DFT results

Formula, Symmetry, System, Theory, Remark, Result
AgCuZnSnSe₄, "I4̄, #82", "substitutional lithium on the zinc site (Li_Zn), in the growth environment that most promotes this defect", r2SCAN+rVV10 with HSE06 band edges, -, formation energy at the VBM for charge state 0 0.67 eV; formation energy at the VBM for charge state -1 0.70 eV
half-Heusler YPdSb, F-43m, "(100) surface, ending in YSb over Pd, from the bulk band edges", DFT-HSE06, -, valence band maximum below the vacuum level 3.40 eV
Ti₂Al₀.₅Sn₀.₅C, "P6₃/mmc, #194", randomly mixed alloy, DFT-r2SCAN, -, mixing energy -25.9 meV atom⁻¹; regular solution parameter Ω -0.415 eV per shared site; density 5.24 g/cm^3; unit-cell volume increase over the Vegard value -0.4 %
cubic STO, -, substitutional zirconium on the strontium site (Zr_Sr), r2SCAN with HSE06 band edges, "further charges may be stable; The perfect crystal gains by a distortion that a defect or a carrier set off in another calculation, so it is probably unstable at 0 K, and these numbers are for the undistorted form", (+/2+) CTL above the VBM 3.33 eV; (+/2+) CTL below the CBM 0.00 eV; (0/+) CTL above the VBM 3.34 eV; (0/+) CTL below the CBM 0.00 eV
anti-CdI2-type dititanium oxide, "P3̄m1, #164", Te at infinite dilution, DFT-r2SCAN, it replaces Ti, enthalpy of dissolution per solute atom at saturation 3.16 eV; ΔV on adding the solute 10.3 Å³ per solute atom
YFeCo₃B (yttrium iron cobalt boride), "P6/mmm, #191", "(101̄1)-oriented surface, outermost layer half a layer of Y, subsurface Fe", DFT-r2SCAN, -, magnetic moment within the atomic spheres of the uppermost Fe atoms 3.03 μ_B; magnetic moment within the atomic spheres of the uppermost Co atoms 1.76 μ_B
BaCaMgSbP, Cmc21, "C on Sb's site, in the growth that favours it most", r2SCAN+rVV10 with HSE06 band edges, further charges may be stable, formation energy at the VBM for charge state +3 2.99 eV; formation energy at the VBM for charge state +2 2.67 eV; formation energy at the VBM for charge state +1 2.86 eV; formation energy at the VBM for charge state 0 2.90 eV; formation energy at the VBM for charge state -1 3.68 eV
Na₂S₂O₆·2H₂O, "Pnma, #62", "(0 1 1)-oriented surface, outermost layer O, subsurface O and Na", DFT-r2SCAN, -, energy of occupied surface states above the valence band maximum 0.36 eV; mean of the two principal surface stresses (tension positive) 0.3 N/m
Ca-La-Mg compound CaLaMg, "P4/nmm, #129", "(1 0 0)-oriented surface, outermost layer CaLaMg, subsurface CaLaMg", DFT-r2SCAN, -, displacement of surface calcium atoms away from the middle of the slab -0.04 angstrom; displacement of surface lanthanum atoms away from the middle of the slab -0.13 angstrom; displacement of surface magnesium atoms away from the middle of the slab 0.08 angstrom
CdBeSe₂ (cadmium beryllium selenide), "Pna2₁, #33", selenium self-interstitial (Seᵢ), r2SCAN with HSE06 band edges, -, (+/2+) CTL above the VBM 0.28 eV; (+/2+) CTL below the CBM 2.53 eV; (0/+) CTL above the VBM 0.52 eV; (0/+) CTL below the CBM 2.29 eV; (2-/0) CTL above the VBM 2.67 eV; (2-/0) CTL below the CBM 0.15 eV
C8H6Br2Cl2CuN4, P21/c, "(001) surface, ending in H (out of NH) over C, N (out of NH), H, C, C, Cl, NBr, C, CuH2, C, NBr, Cl, C, C, H, NH, C, C, NH and H, from the bulk band edges", DFT-HSE06, -, electron affinity 3.43 eV
Al₄SnO₇ (aluminum tin oxide), "Pmn2₁, #31", aluminum self-interstitial (Alᵢ), r2SCAN with HSE06 band edges, further charges may be stable, "zero-phonon line for hole capture in charge state +1 2.42 eV; d_FC (hole capture, initial charge state +1) 0.98 eV; mean energy of the phonons coupled to hole capture by a centre of charge +1 62 meV; lower limit of the Huang-Rhys parameter for hole capture at q = +1 15.9; classical barrier ΔE_b for non-radiative hole capture in the +1 charge state 0.52 eV; photoluminescence peak energy for radiative recombination of a valence-band hole with the defect in charge state +1 1.43 eV"